First-principles data

formula; space group; case; functional; remark; weakest principal silicon-29 hyperfine coupling [MHz]; intermediate-magnitude principal value of the ²⁹Si hyperfine tensor [MHz]; largest-magnitude principal value of the ²⁹Si hyperfine tensor [MHz]
diamond cubic Si; Fd-3m, #227; interstitial Ta (Ta_i), charge +2, spin 3/2, about Td symmetry, nucleus: Si with 4 Si at 2.35 to 2.36 Å, 6.1 Å from the atom with the most spin, mean of 24 alike; HSE06; "sensitive to the k-mesh; the isotropic part lacks core polarization"; -1.39; -1.49; -2.30
4H-SiC; P63mc, #186; B substituting for C (BC), 4H polytype, charge +1, spin 1, on the quasi-cubic site of C, about Cs symmetry, nucleus: Si with 4 C at 1.88 to 1.90 Å, 4.77 Å from the atom with the most spin, mean of 2 alike; HSE06; "the ground state is unsure; the isotropic part lacks core polarization"; 2.33; 7.53; 7.76
beta-Si3N4; -; interstitial C (C_i), charge 0, spin 1, about Cs symmetry, nucleus: Si with 3 N at 1.72 to 1.73 Å and 1 C at 1.86 Å, 2.55 Å from the atom with the most spin, mean of 2 alike; HSE06; the isotropic part lacks core polarization; -74.0; -74.8; -89.0
alpha-quartz SiO2; P3221; C on O's site next to Ge on Si's site, charge 0, spin 1, about C1 symmetry, nucleus: Si with 3 O at 1.60 to 1.62 Å and 1 C at 1.79 Å, 1.79 Å from the atom with the most spin; HSE06; the isotropic part lacks core polarization; 20.2; 23.8; 27.1
zinc-blende SiGe; F-43m, #216; interstitial Fe (Fe_i), an ordered alloy, charge 0, spin 1, about Td symmetry, nucleus: Si with 4 Ge at 2.40 Å, 6.05 Å from the atom with the most spin, mean of 12 alike; HSE06; the isotropic part lacks core polarization; 0.94; 0.97; 1.00